First-principles data

crystal, symmetry, functional, remark, result
F-43m ZnTe (100)/I4/mmm OsAl2 (001) interface, -, r²SCAN+rVV10, -, W_sep 1.36 J m⁻²; shortest interatomic distance across the interface 2.69 Å; interfacial dipole shift 0.973 eV
Al2O3–IrZr interface, -, r²SCAN with HSE06 band edges, a learned potential made the glass; doubtful, hole injection barrier 4.66 eV
"Im-3m Li (110)/Pm-3m TbMg (110) interface, fit 3", -, r²SCAN+rVV10, -, W_sep 1.38 J m⁻²; shortest interatomic distance across the interface 2.85 Å; work function difference (Li minus TbMg) -0.424 eV
R-3c GaF3 (10-14)/P213 RuSi (100) interface, -, r²SCAN+rVV10, -, W_sep 1.04 J m⁻²; shortest interatomic distance across the interface 1.67 Å; interfacial dipole shift 2.94 eV
CuPd (110) bonded to SrF2 (111) (fluorite structure), -, r²SCAN+rVV10, this method failed a lab check: a work of adhesion's change between two substrates, W_sep 0.570 J m⁻²; adhesion work (no more than twice the surface energy of the metal) 0.574 J m⁻²; contact angle 135 deg
Fm-3m Ca (100)/P4/nmm LaCuOS (102) interface, -, r²SCAN+rVV10, this method failed a lab check: work of separation, W_sep 1.23 J m⁻²
Pna21 MgSiN2 (010) on top of P2/c ScNbO4 (010), -, r²SCAN+rVV10 with HSE06 band edges, -, valence-band edge of MgSiN2 above that of ScNbO4 2.19 eV; conduction-band edge of MgSiN2 above that of ScNbO4 2.65 eV
Pnma LaCrO3(100) on P-4m2 AlGaAs2(112) [zincblende (110)], -, r²SCAN+rVV10, -, W_sep 1.71 J m⁻²; shortest interatomic distance across the interface 1.80 Å; interfacial dipole shift -1.82 eV
BaGeS3, #14, an estimate of the branch point (r²SCAN+rVV10), -, E_CNL − EV 1.51 eV
P-6m2 InSe (0001)/R-3m BaSiF6 (11-20) interface, -, r²SCAN+rVV10, -, W_sep 0.192 J m⁻²; shortest interatomic distance across the interface 2.98 Å; interfacial dipole shift -0.0812 eV
Fm-3m Co2MnGe (100)/C2/m Al2O3 (100) interface, -, r²SCAN+rVV10, -, shortest interatomic distance across the interface 2.11 Å; interfacial dipole shift 1.12 eV
F-43m GaSb (110) on top of Pbcn CaB2O4 (001), -, r²SCAN+rVV10 with HSE06 band edges, -, valence-band edge of GaSb above that of CaB2O4 4.17 eV; conduction-band edge of GaSb above that of CaB2O4 -2.44 eV
P42/ncm AuBr (001) on top of Pm-3m BaSnO3 (100), -, r²SCAN+rVV10 with HSE06 band edges, -, valence-band edge of AuBr above that of BaSnO3 0.339 eV; conduction-band edge of AuBr above that of BaSnO3 0.258 eV
GeI2 on GeH, -, r²SCAN+rVV10, -, interlayer binding energy 7.44 meV Å⁻²; interlayer separation 2.88 Å; dipole-induced potential step at the interface -0.0376 eV
Fm-3m CaS(100) on P4/nmm LaOF(001), -, r²SCAN+rVV10, -, W_sep 1.42 J m⁻²; shortest interatomic distance across the interface 2.19 Å; interfacial dipole shift -1.29 eV
Fm-3m TbAs(100) on R3m InGaZnO4(11-20), -, r²SCAN+rVV10 with HSE06 band edges, this method failed a lab check: a barrier's change between two metals on one substrate; 4f levels left out, electron injection barrier -0.0100 eV; hole injection barrier 3.00 eV
F-43m BeS(110) on Pn-3m Cu2O(110), -, r²SCAN+rVV10, -, W_sep 0.897 J m⁻²; shortest interatomic distance across the interface 1.58 Å; interfacial dipole shift 0.128 eV
P6/mmm YGa2(0001) on Pca21 HfO2(100), -, r²SCAN+rVV10, this method failed a lab check: work of separation, W_sep 2.19 J m⁻²
Fm-3m PbS (100)/I4/mmm Ca4P2O (001) interface, -, r²SCAN+rVV10, -, W_sep 0.698 J m⁻²; shortest interatomic distance across the interface 2.79 Å; interfacial dipole shift 0.936 eV
C2/c CaAl4O7 (100) on top of P212121 BaGeO3 (001), -, r²SCAN+rVV10 with HSE06 band edges, -, valence-band edge of CaAl4O7 above that of BaGeO3 0.0398 eV; conduction-band edge of CaAl4O7 above that of BaGeO3 0.414 eV
Nb (110) bonded to BeAl2O4 (100) (olivine structure), -, r²SCAN+rVV10, -, interface spacing 2.02 Å
interface of AlP0.625As0.375 with GaP0.875As0.125 (substrate: GaAs(001)), -, HSE06 with spin–orbit coupling, -, conduction-band edge of GaP0.875As0.125 above that of AlP0.625As0.375 0.258 eV; valence-band edge of AlP0.625As0.375 above that of GaP0.875As0.125 -0.538 eV; theoretical Eg(AlAs0.375P0.625) 1.90 eV; theoretical Eg(GaAs0.125P0.875) 1.61 eV
β-NaFeO2-type zinc germanium nitride, -, "an optimally tuned hybrid (PBE-based, with a spin-orbit correction)", -, theoretical optimally tuned hybrid-functional separation between the lowest direct gap and the fundamental gap 0.00 eV
Fm-3m Ag(100) on C2/c SrAl4O7(100), -, r²SCAN+rVV10, -, shortest interatomic distance across the interface 2.38 Å; interfacial dipole shift 1.56 eV
MoGe, #198, r2SCAN meta-GGA, -, work of adhesion on sapphire(0001) (r2SCAN) 0.69 J m⁻²; interface energy γ_int on (0001) sapphire from r²SCAN 2.95 J m⁻²; wetting ratio on sapphire(0001) (r2SCAN) 0.20
Ti3N2, #167, r2SCAN meta-GGA, -, volume 11.1 Å³/atom
"P63/mmc WSe2 (0001) on top of P-3m1 MgAl2C2 (0001), fit 2", -, r²SCAN+rVV10 with HSE06 band edges, -, valence-band edge of WSe2 above that of MgAl2C2 -0.744 eV; conduction-band edge of WSe2 above that of MgAl2C2 -1.85 eV
Fm-3m ZrO2 (110)/I-42d CuGaS2 (110) interface, -, r²SCAN+rVV10, -, W_sep 1.52 J m⁻²; shortest interatomic distance across the interface 1.87 Å; interfacial dipole shift -2.10 eV
Pt2Si contact to AlGaAs2 (001), -, r2SCAN meta-GGA, -, interfacial energy per unit area (γ_int) 0.236 J m⁻²
Pb contact to InGaP2 (001), -, r²SCAN with HSE06 band edges, this method failed a lab check: a barrier's change between two contacts on one III–V crystal; this method failed a lab check: a barrier's change between two nitrides or other such compounds on Si or Ge, electron injection barrier 1.25 eV; hole injection barrier 0.480 eV
Ta(110) on BeO(10−10) (wurtzite structure), -, r²SCAN+rVV10, this method failed a lab check: a work of adhesion's change between two substrates, W_sep 1.05 J m⁻²; adhesion work (no more than twice the surface energy of the metal) 1.05 J m⁻²; contact angle 129 deg
bilayer CoCl2O8, -, r²SCAN+rVV10, this method failed a lab check: normal stiffness, normal stiffness per unit area 45.1 GPa/nm